Simulation summary

[r²SCAN+SOC] Pd3Au3Cu2(100) slab in Immm, #71, 9.8-Å-thick slab: density of states within about 0.2 eV of the Fermi level = 0.450 states/eV per atom
[r²SCAN] RhCu4Al5 in P4/m, (101) surface, 10.9 Å film: density of states within about 0.2 eV of the Fermi level = 0.302 states/eV per atom
[MVS] Sc2Pd2Ge3 in Cmcm, (010) surface, 8.8 Å film: density of states within about 0.2 eV of the Fermi level = 0.504 states/eV per atom
[GGA-PBEsol] TiIrO4 in Pmn21, (010) surface, 9.1 Å film (remark: doubtful: the average over energy may be far from the value at the Fermi level itself, and can even change the other way): density of states within about 0.2 eV of the Fermi level = 0.408 states/eV per atom